r2SCAN+SOC gives ZnZr₆Sb₂(101̄0) [P6̄2m, No. 189] (19.8 Å thick) a theoretical band gap of 0.0 eV.